DFT results

one Si atom on free-standing graphene with a six-atom hole (one ring) whose 6 rim atoms are replaced by O
functional: r2SCAN+rVV10
remark: barely checked against measurements; bonds of the sheet break open
relative stability vs an adatom on the pristine sheet at the deepest site (negative = more stable): -2.22 eV

single H atom on a freestanding 1H-WS2 monolayer with one S vacancy in the top surface
functional: HSE06-D3(BJ) on r2SCAN+rVV10 geometries
remark: r2SCAN+rVV10 missed the one such barrier measured; partly strain, at r2SCAN+rVV10's lattice constant
transmission transition-state energy referenced to the adsorbed atom on the undefected layer: 0.22 eV